Computed values

| Formula | Space group | System | Functional | Remark | Result |
|---|---|---|---|---|---|
| GaCrTaC | P-6m2 | - | DFT (r2SCAN) | - | N(E) within ~0.4 eV of E_F 0.408 states/eV per atom; near-E_F spin polarization 27.72 %; maximum site-projected spin moment 1.917 μB |
| Sc2YMgO | P4/mmm | neutral Mg-on-Y antisite defect, cell size N_atoms = 30 | HISS | - | N(E) within ~0.4 eV of E_F 0.536 states/eV per atom |
| Ti7Bi | I4/mmm | neutral Ti-on-Bi antisite, 32-atom cell | DFT (PBEsol) | - | N(E) within ~0.4 eV of E_F 1.393 states/eV per atom |
| o-MAX AlMo2TiC2 | - | vanadium replacing Mo, doped with 25% vanadium | OFR2 | - | N(E) within ~0.4 eV of E_F 0.450 states/eV per atom |
| NiRh3 | I4/mmm | neutral Ni vacancy, cell size N_atoms = 32 | HISS | - | N(E) within ~0.4 eV of E_F 0.517 states/eV per atom; near-E_F spin polarization -5.75 %; net μ_spin per cell 16.68 μB; maximum site-projected spin moment 1.516 μB |
| Zr3GeN | Cmcm | Sc replacing Zr (14-fold site), site fraction 1/18 | DFT (r2SCAN) | - | N(E) within ~0.4 eV of E_F 0.454 states/eV per atom |
| MoNi2 | P6/mmm | Pt substituting for Ni, 1 in 24 | DFT (PBEsol) | - | N(E) within ~0.4 eV of E_F 1.115 states/eV per atom |
| cubic perovskite MoBaO3 | Pm-3m | Si replacing Mo, site fraction 1/8 | DFT (PBEsol) | - | N(E) within ~0.4 eV of E_F 0.345 states/eV per atom |
| Ni2ZrLaGe2 | P-3m1 | neutral Ni-on-La antisite defect, cell size N_atoms = 24 | DFT (PBEsol) | - | N(E) within ~0.4 eV of E_F 0.585 states/eV per atom |
| Ba2Pt6GeAs | R-3m | - | r²SCAN-L | - | N(E) within ~0.4 eV of E_F 0.384 states/eV per atom |
| WMn2Ga | Fm-3m | neutral Ga vacancy, 32-atom cell | DFT (r2SCAN) | - | N(E) within ~0.4 eV of E_F 0.507 states/eV per atom; near-E_F spin polarization -0.14 %; net μ_spin per cell 42.68 μB; maximum site-projected spin moment 3.520 μB |
| IrCa4 (001) | I4_1/amd | d_slab = 8.1 Å | r²SCAN+SOC | - | N(E) within ~0.4 eV of E_F 0.652 states/eV per atom |
| RhY6Te2 | P31m | Cl replacing Te, site fraction 1/6 | hybrid DFT (HSE06) | doubtful: the cells may differ in a second way, such as a distortion that only some of them made, so their differences needn't come from the stated change | N(E) within ~0.4 eV of E_F 0.684 states/eV per atom |
| TaZr2SiC4 | P3m1 | P replacing Si, site fraction 1/4 | DFT (PBEsol) | - | N(E) within ~0.4 eV of E_F 0.360 states/eV per atom |
| ordered W0.5Mo0.5Pt | P4/mmm | Au replacing Pt, site fraction 1/16 | DFT (PBEsol) | - | N(E) within ~0.4 eV of E_F 0.790 states/eV per atom |
| Ga3MnY2 | P6_3/mmc | Cu replacing Mn, doped with 25% copper | r²SCAN+rVV10 | - | N(E) within ~0.4 eV of E_F 0.567 states/eV per atom; near-E_F spin polarization 1.63 %; net μ_spin per cell 9.467 μB; maximum site-projected spin moment 3.766 μB |
| GaCo2Fe | Fm-3m | Cr replacing Fe, doped with 25% chromium | HISS | - | N(E) within ~0.4 eV of E_F 0.338 states/eV per atom; near-E_F spin polarization -19.15 %; net μ_spin per cell 27.65 μB; maximum site-projected spin moment 3.758 μB |
| Ga4AgAu3Sr2 | C222 | Cu replacing Au (5-fold site), site fraction 1/9 | hybrid DFT (HSE06) | - | N(E) within ~0.4 eV of E_F 0.372 states/eV per atom |
| ordered Hf1.5Zr0.5N | C2/m | neutral interstitial H, cell size N_atoms = 36 | HISS | - | N(E) within ~0.4 eV of E_F 0.420 states/eV per atom |
| Au3Ca4Sb | I4/mmm | neutral Ca vacancy, cell size N_atoms = 32 | r²SCAN+SOC | - | N(E) within ~0.4 eV of E_F 0.359 states/eV per atom |
| GaTi3C | C2/m | Mg replacing Ti (next to 1 C), site fraction 1/18 | hybrid DFT (HSE06) | - | N(E) within ~0.4 eV of E_F 0.455 states/eV per atom |
| Nb3Rh | Pm-3n | W substituting for Nb, 8.33% W | TM | - | N(E) within ~0.4 eV of E_F 0.933 states/eV per atom |
| V4C3 | Cmmm | neutral vanadium vacancy (4-fold site), cell size N_atoms = 28 | DFT (PBEsol) | - | N(E) within ~0.4 eV of E_F 0.577 states/eV per atom |
| Al6IrLa | P4/mmm | Ge replacing Al (9-fold site), site fraction 1/24 | TM | - | N(E) within ~0.4 eV of E_F 0.327 states/eV per atom |
| SrMg6Zn4 | P-6m2 | neutral Zn vacancy (9-fold site), 33-atom cell | TM | - | N(E) within ~0.4 eV of E_F 0.401 states/eV per atom |
| Ga2BaGe2 | P-3m1 | Cu replacing Ge, doped with 25% copper | r²SCAN+D3(BJ) | - | N(E) within ~0.4 eV of E_F 0.369 states/eV per atom |
| Al6CuTa | P4/mmm | neutral Cu vacancy, cell size N_atoms = 32 | DFT (PBEsol) | - | N(E) within ~0.4 eV of E_F 0.508 states/eV per atom |
| Hf2SiAsTe2 | - | neutral Si vacancy in a sheet, 54-atom cell | TM | doubtful | N(E) within ~0.4 eV of E_F 0.238 states/eV per atom |
| CuBaGe3 | I4mm | - | MS-B86bl | - | N(E) within ~0.4 eV of E_F 0.275 states/eV per atom |
| ZrHf2O | C2 | - | DFT (r2SCAN) | - | N(E) within ~0.4 eV of E_F 0.543 states/eV per atom; alloy formation enthalpy from the P6322 parent compounds Zr3O and Hf3O 2.521 meV/atom |
| CuAu11Sr | P-1 | neutral Au vacancy (next to 12 Au, 1 Cu and 1 Sr), cell size N_atoms = 26 | hybrid DFT (HSE06) | doubtful | N(E) within ~0.4 eV of E_F 0.203 states/eV per atom |
| GeSi6C | Amm2 | P replacing Si (next to 1 C), site fraction 1/24 | DFT (PBEsol) | - | N(E) within ~0.4 eV of E_F 0.158 states/eV per atom |